Calculated properties

The W$_{Zr}$ defect (site 3 of 3) in HfZr$_5$P$_6$ (C2/m) (sublattice concentration 1/15) was studied in r2SCAN meta-GGA, where its substitution energy E$_{sub}$ equals 3.89 eV. The Pb$_{In}$ defect (site 2 of 2) in ordered In$_{0.5}$Ga$_{0.5}$Sb (R3m) (sublattice concentration 1/8) was studied in BEEF-vdW (remark: doubtful: it includes the strain energy of another functional's geometry), where its substitution energy E$_{sub}$ equals 0.82 eV. Cu substituting for Ni in RhNiSi2 (P4mm) (1 in 8) was studied in SOGGA (remark: doubtful: it includes the strain energy of another functional's geometry), where its substitution energy E$_{sub}$ equals 0.73 eV. Within DFT (PBEsol), the Sb$_{Pb}$ defect in Y$_2$Au$_2$Pb (P4$_2$/mnm) (sublattice concentration 1/8) is found to have a substitution energy E$_{sub}$ of -0.37 eV. Within r²SCAN+rVV10, the Ru$_{Co}$ defect in TaCo$_2$Al (Fm$\bar{3}$m) (sublattice concentration 1/16) (remark: doubtful: it includes the strain energy of another functional's geometry) is found to have a substitution energy E$_{sub}$ of -0.21 eV. The Nb$_{Ta}$ defect in ordered Zr$_{0.5}$Ti$_{0.5}$TaSi$_4$ (C2) (sublattice concentration 1/6) was studied in r2SCAN meta-GGA, where its substitution energy E$_{sub}$ equals -0.42 eV. Within vdW-DF-cx, Ni substituting for Cu in AuCuIn (I4mm) (1 in 9) (remark: doubtful: it includes the strain energy of another functional's geometry) is found to have a substitution energy E$_{sub}$ of -0.01 eV. The Ag$_{Pd}$ defect (site 3 of 3) in Y$_3$Pd$_2$Cu (P$\bar{3}$m1) (sublattice concentration 1/12) was studied in DFT (PBEsol), where its substitution energy E$_{sub}$ equals 1.08 eV.